Within hybrid DFT (HSE06), an O vacancy near the interface of amorphous La2O3 on amorphous SiO2 (3.3 Å into the amorphous SiO2 from interface 1, at a site bonded to 2 Si) (remark: one site in one model; not converged with the cell's size; this method missed its lab check) is found to have an effective correlation energy U_eff at charge state -1 of -0.84 eV.
a vacant Al site close to the coherent, pseudomorphic Al₀.₂₅Ga₀.₇₅N/GaN(0001) interface (4.2 Å into Al₀.₂₅Ga₀.₇₅N off interface 1, where GaN presents its Ga face (0001) to Al₀.₂₅Ga₀.₇₅N, 4×N coordination) was studied in hybrid DFT (HSE06) (remark: one site in one model; the defect moves or rebonds away from this site; this method missed its lab check), where its effective correlation energy U_eff at charge state +3 equals 0.81 eV.
Within TASK, an As vacancy near the interface of pseudomorphic In0.5Al0.5As on In0.5Ga0.5As(001) (9.5 Å into the In0.5Ga0.5As from interface 2, at a site bonded to 2 Ga + 2 In) (remark: one site in one model; not converged with the cell's size; the same calculation in HSE06 missed its lab check) is found to have an effective correlation energy U_eff at charge state 0 of 0.00 eV and an effective correlation energy U_eff at charge state -1 of 0.42 eV.
nitrogen substituting for oxygen near the interface of amorphous Al₂O₃ on amorphous InGa₃Zn₂O₈ (interface 1, depth 1.8 Å into a-Al₂O₃, CN(Al) = 2, CN(Ga) = 1) was studied in TASK (remark: one site in one model; includes a wider rearrangement of the stack; the same calculation in HSE06 missed its lab check), where its effective correlation energy U_eff at charge state +1 equals 0.00 eV.
Within TASK, a Ga vacancy near the GaN(0001)/HfO₂ interface (3.5-Å depth in GaN relative to interface 1, (0001) (Ga-polar) GaN face adjoining HfO₂, bonded to 4 N atoms) (remark: one site in one model; includes a wider rearrangement of the stack; a broken-symmetry spin state; the same calculation in HSE06 missed its lab check) is found to have an effective correlation energy U_eff at charge state 0 of -0.78 eV.
Within hybrid DFT (HSE06), a near-interface As vacancy at Al₂O₃ on As-terminated In₀.₅Ga₀.₅As(001) (interface 1, upper (001) surface of In₀.₅Ga₀.₅As, As-terminated, adjoining Al₂O₃: site 6.8 Å within In₀.₅Ga₀.₅As, bonded to 2 Ga + 2 In) (remark: one site in one model; includes a wider rearrangement of the stack; this method missed its lab check) is found to have an effective correlation energy U_eff at charge state -1 of 0.42 eV.
Within hybrid DFT (HSE06), V_Si near the interface of HfO₂ over SiO₂ on Si(110) (in Si, 2.8 Å from interface 1 (upper Si(110) face in contact with SiO₂), site coordinated by 4 Si) (remark: one site in one model; includes a wider rearrangement of the stack; this method missed its lab check) is found to have an effective correlation energy U_eff at charge state 0 of 1.73 eV.
interstitial O near the SiO₂/Al₀.₂₅Ga₀.₇₅N interfaces on both polar faces (0.3 Å into the amorphous SiO2 from interface 2, the N face, (000-1), of Al0.25Ga0.75N against SiO2, bonded to 1 Ga + 1 O + 1 Si at charge +2, bonded to 1 Ga + 1 Si at charge -2) was studied in hybrid DFT (HSE06) (remark: one site in one model; the defect moves or rebonds away from this site; its depth differs with its charge; this method missed its lab check), where its effective correlation energy U_eff at charge state 0 equals 3.06 eV.
Within hybrid DFT (HSE06), vacant O site near the boundary between Al₂SiO₅ and GaN(0001) (z = 0.8 Å into the a-Al₂SiO₅ from interface 1, GaN Ga face (0001) against amorphous Al₂SiO₅, coordinated by 2 Al and 1 Ga) (remark: one site in one model; a lower structure may be missing; this method missed its lab check) is found to have an effective correlation energy U_eff at charge state +1 of 0.25 eV.
a near-interfacial O vacancy in the HfO₂/GaAs(001) heterostructure (Ga-terminated substrate) (3.5 Å into the amorphous HfO2 from interface 2, the lower cation-terminated (001) face of GaAs against HfO2, at a site bonded to 2 Hf) was studied in HISS (remark: one site in one model; includes a wider rearrangement of the stack; the defect moves or rebonds away from this site; a lower structure may be missing; the same calculation in HSE06 missed its lab check), where its effective correlation energy U_eff at charge state +1 equals -0.44 eV.
a Si dangling-bond site (neighbours: two C, one O) near the SiO₂-on-3C-SiC(001) interface (0.8 Å into the 3C-SiC from interface 2) was studied in HISS (remark: one site in one model; the same calculation in HSE06 failed its lab check), where its effective correlation energy U_eff at charge state 0 equals 1.34 eV.
a single silicon vacancy near the boundary between SiO₂ and (110) Si₀.₇₅Ge₀.₂₅ epitaxially strained to Si (d_int = 6.5 Å in Si₀.₇₅Ge₀.₂₅ (interface #2), 1NN shell: 2 Ge, 2 Si) was studied in TASK (remark: one site in one model; the same calculation in HSE06 missed its lab check), where its effective correlation energy U_eff at charge state +1 equals 0.16 eV and its effective correlation energy U_eff at charge state 0 equals 0.87 eV.
the Hf_Si point defect near the HfO₂/Si(001) interface (8.1 Å into the Si from interface 2, the lower (001) face of Si against HfO2, at a site bonded to 4 Si) was studied in hybrid DFT (HSE06) (remark: one site in one model; includes a wider rearrangement of the stack; its depth differs with its charge), where its effective correlation energy U_eff at charge state +1 equals -0.52 eV.
Within DFT (r2SCAN), interstitial H near the interface of HfO2 on Ge(001) (5.3 Å into the Ge from interface 2, the lower (001) face of Ge against HfO2, bonded to 2 Ge at charge +1, bonded to 1 Ge at charge -1) (remark: one site in one model; its depth differs with its charge; the same calculation in HSE06 missed its lab check) is found to have an effective correlation energy U_eff at charge state 0 of -0.15 eV.
Pt on Si's site near the interface of pseudomorphic Si0.75Ge0.25 on Si(001) (interface 1, 2.1 Å into Si₀.₇₅Ge₀.₂₅, 4×Si coordination) was studied in DFT (r2SCAN) (remark: one site in one model), where its effective correlation energy U_eff at charge state 0 equals 0.52 eV and its effective correlation energy U_eff at charge state -1 equals 0.24 eV.
Within DFT (r2SCAN), an O vacancy near the o-Hf₀.₅Zr₀.₅O₂(100)/a-Al₂O₃ interface (a-Al₂O₃ side, 5.1 Å from interface 1, site with 3 Al nearest neighbors) (remark: one site in one model; a nearby site is lower; a lower state of another sort isn't counted; a lower structure may be missing; the same calculation in HSE06 missed its lab check) is found to have an effective correlation energy U_eff at charge state +1 of -0.36 eV.